Task: estimate the DFT (r2SCAN) result for the tetragonal RbNa<sub>2</sub>SbSe<sub>4</sub>(101) surface (I-42m).
Answer: surface energy 0.27 J/m²

Q: What does DFT (r2SCAN) give for the trigonal CaMgS<sub>2</sub>(10-11) surface (P3m1)?
A: The surface energy is 0.50 J/m².

Task: estimate the r²SCAN+rVV10 result for the hexagonal scandium monotelluride(10-10) surface (P6<sub>3</sub>/mmc).
Answer: surface energy 0.73 J/m²

Task: estimate the r²SCAN+rVV10 result for the tetragonal ordered CdTe<sub>0.25</sub>Se<sub>0.25</sub>S<sub>0.5</sub>(102) surface (I-42m).
Answer: surface energy 0.46 J/m²

Q: What does DFT (r2SCAN) give for the (101) surface of Cu2ZnSnSe2S2 (Fmm2) (remark: may be polar)?
A: The surface energy is 0.46 J/m².

Task: estimate the DFT (r2SCAN) result for the orthorhombic Ca<sub>3</sub>IrZn<sub>2</sub>(100) surface (Pnma).
Answer: surface energy 0.67 J/m²

Task: estimate the DFT (r2SCAN) result for the triclinic Cu<sub>13</sub>Si<sub>2</sub>(113) surface (P-1).
Answer: surface energy 1.37 J/m²

Task: estimate the DFT (r2SCAN) result for the (301) surface of Dy2InGe2 (P4/mbm).
Answer: surface energy 0.97 J/m²

Q: What does DFT (PBEsol) give for the triclinic Sr<sub>16</sub>MoSi<sub>7</sub>O<sub>32</sub>(001) surface (P1) (remark: perhaps lowered by a distortion)?
A: The surface energy is 0.84 J/m².

Q: What does DFT (r2SCAN) give for the cubic CuSi<sub>26</sub>C<sub>27</sub>(100) surface (F-43m)?
A: The surface energy is 3.60 J/m².

Q: What does DFT (r2SCAN) give for the cubic Cu<sub>6</sub>ScO<sub>8</sub>(111) surface (Fm-3m)?
A: The surface energy is 0.87 J/m².

Task: estimate the DFT (r2SCAN) result for the monoclinic SrYScTe<sub>4</sub>(011) surface (P2/m).
Answer: surface energy 0.41 J/m²